Computed values

| Formula | Space group | Case | Method | Remark | E_form [eV] |
|---|---|---|---|---|---|
| PdZn₅ | P-62m | V_Pd× center, 36-atom cell, Pd-rich | mBEEF | doubtful: it includes the strain energy of another functional's geometry | 1.95 |
| WMoS₄ | - | S_Mo× center in a sheet, 24-atom cell, from the pure elements | DFT-LDA | doubtful: it includes the strain energy of another functional's geometry | 5.86 |
| Mg₂Sc₆CO | Fm-3m | V_C× center, 40-atom cell, from the pure elements | r2SCAN meta-GGA | - | 2.68 |
| Mo5CuAl2 | P-4m2 | neutral Cu vacancy, 32-atom cell, from the pure elements | HSE06 hybrid DFT | doubtful: it includes the strain energy of another functional's geometry | 1.46 |
| Cd₃Zn₅Te₈ | R3m | Cd_Zn× center (site 5 of 5), 48-atom cell, from the pure elements | DFT (PBEsol) | - | 0.01 |
| Sc₆InS₄ | P2₁/m | V_Sc× center (6-fold site), 44-atom cell, from the pure elements | HSE06 hybrid DFT | doubtful: it includes the strain energy of another functional's geometry | 1.07 |
| Ca₂GaBi₄ | I4/mmm | V_Bi× center, 28-atom cell, from the pure elements | r2SCAN meta-GGA | doubtful | 0.59 |
| Mg₂Pd₃Sb | P-3m1 | Mg_Sb× center, 36-atom cell, from the pure elements | DFT (PBEsol) | - | -0.34 |
| Cs₂Rb₂OBr₂ | I4/mmm | Cuᵢ× center, 35-atom cell, from the pure elements | r2SCAN+D3(BJ)-ATM | doubtful: it includes the strain energy of another functional's geometry | 2.60 |
| Mg14YSn | P-6m2 | neutral H interstitial, 32-atom cell, from the pure elements | HSE06 hybrid DFT | doubtful: it includes the strain energy of another functional's geometry | -0.32 |
| Fe4CoAl2 | R-3m | neutral Al-on-Fe antisite (next to 4 Al, 3 Co and 7 Fe), 28-atom cell, from the pure elements | MACE-MPA-0 (machine-learned potential) | - | 0.03 |
| CsKS | P4/nmm | Oᵢ× center, 24-atom cell, from the pure elements | r2SCAN meta-GGA | - | -1.37 |